[DFT-HSE06] Al4GaN2As3 (I-4m2): ΔH_f = -0.6 eV/atom
[DFT (LDA)] chalcopyrite AlCuSe2: ΔH_f = -0.6 eV/atom
[DFT-r2SCAN] Ti-Fe-Cu-In compound TiFeCuIn (F-43m) (remark: not the ground state; doubtful): ΔH_f = -0.1 eV/atom
[WC] HgPb5Se3Te3 (P3m1) (remark: doubtful: it includes the strain energy of another functional's geometry): ΔH_f = -0.4 eV/atom
[DFT-PBEsol] La2OTe2 (Ibam): ΔH_f = -2.3 eV/atom
[DFT-PBEsol] Mo-Pt-Cu compound MoPt3Cu2 (P4/mmm): ΔH_f = -0.2 eV/atom
[DFT-PBEsol] ordered Ge0.1Si0.9 (R3m): ΔH_f = 0.0 eV/atom
[r2SCAN-L] In6N2P2SbAs (P1) (remark: doubtful: it includes the strain energy of another functional's geometry): ΔH_f = -0.1 eV/atom
[DFT-r2SCAN] EuIr3B2 (P6/mmm): ΔH_f = -0.7 eV/atom
[DFT-HSE06] Al3Ga2InAs4Sb2 (Cm): ΔH_f = -0.4 eV/atom
[DFT (LDA)] Hf-Rh-Pt-Zn compound HfRhPtZn (I-4m2): ΔH_f = -0.9 eV/atom
[DFT-PBEsol] zirconium ruthenium rhodium boride ZrRuRh2B (P4/mmm): ΔH_f = -0.7 eV/atom
[r2SCAN+D3(BJ)] indium gallium aluminum oxide InGa2AlO6 (P1): ΔH_f = -2.3 eV/atom
[HSE06+D3(BJ)] HfPt2Se5Te (Cm): ΔH_f = -0.7 eV/atom
[DFT (LDA)] YLi2SbTe2Se2 (P2/m): ΔH_f = -1.0 eV/atom
[DFT-r2SCAN] Ga2AlAsN2 (P3m1): ΔH_f = -0.4 eV/atom
[DFT-HSE06] W-Al compound W4Al3 (I4/mmm) (remark: doubtful: it includes the strain energy of another functional's geometry): ΔH_f = -0.1 eV/atom
[mBEEF] ordered In0.75Ga0.25Te (Cmcm) (remark: doubtful: it includes the strain energy of another functional's geometry): ΔH_f = -0.3 eV/atom
[PET-OMAD-S (machine-learned potential)] Cu-Zr-Bi compound Cu2ZrBi2 (P-3m1): ΔH_f = -0.1 eV/atom
[DFT-HSE06] Cr-Au compound CrAu5 (Cmmm): ΔH_f = -0.1 eV/atom
[DFT (LDA)] Cd2Na2Cs2Te3Se (C2) (remark: doubtful: it includes the strain energy of another functional's geometry): ΔH_f = -0.8 eV/atom
[SevenNet-l3i5 (machine-learned potential)] Ag-Al compound AgAl (P2_13): ΔH_f = -0.1 eV/atom
[optB88-vdW] NbV2Al3 (C2/m): ΔH_f = -0.2 eV/atom
[r2SCAN+SOC] Hg3Mg3Se2S4 (Cm) (remark: doubtful: it includes the strain energy of another functional's geometry): ΔH_f = -0.9 eV/atom